Computed values

compound & space group & functional & result \\
\hline
LiCmCl4 & I41/a & r²SCAN & nearest-neighbour bond length d(Li–Cl) 2.38 Å; shortest Cm–Cl bond length 2.80 Å \\
Au6MgPd5 & Cmmm & r²SCAN & nearest-neighbour bond length d(Pd–Au) 2.81 Å; nearest-neighbour bond length d(Mg–Au) 2.83 Å \\
Ag2AuZn & I4/mmm & r²SCAN & nearest-neighbour bond length d(Au–Zn) 2.67 Å; nearest-neighbour bond length d(Ag–Zn) 2.74 Å; Ag–Ag nearest-neighbor distance 2.86 Å \\
KS8Sc5 & C2/m & r²SCAN & nearest-neighbour bond length d(Sc–S) 2.51 Å; nearest-neighbour bond length d(K–S) 3.43 Å \\
Ag2Br2CdI2 & Pmn21 & r2SCAN+rVV10 & nearest-neighbour bond length d(Cd–Br) 2.63 Å; nearest-neighbour bond length d(Ag–Br) 2.68 Å; nearest-neighbour bond length d(Cd–I) 2.79 Å; nearest-neighbour bond length d(Ag–I) 2.80 Å \\
Ba5Ca & P4/mmm & r²SCAN & nearest-neighbour bond length d(Ba–Ca) 4.20 Å; Ba–Ba nearest-neighbor distance 4.42 Å \\
Zr2Ti4Ga3C3 & C2/c & r²SCAN & nearest-neighbour bond length d(Ti–C) 2.10 Å; nearest-neighbour bond length d(Zr–C) 2.30 Å; Ga–Ga nearest-neighbor distance 2.77 Å \\
CsCuF6Sr & Imma & r²SCAN & nearest-neighbour bond length d(Cu–F) 1.88 Å; nearest-neighbour bond length d(Sr–F) 2.35 Å; nearest-neighbour bond length d(Cs–F) 2.92 Å \\